{"formula": "Co2Ni2CuPd", "sg": "P3m1, #156", "case": "SL with (m, n) = (1, 1)", "xc": "r2SCAN meta-GGA", "net magnetic moment [μB/atom]": 0.9}
{"formula": "Cd2AsH", "sg": "P4/mmm, #123", "xc": "DFT (PBEsol)", "formation energy [eV/atom]": 0.2}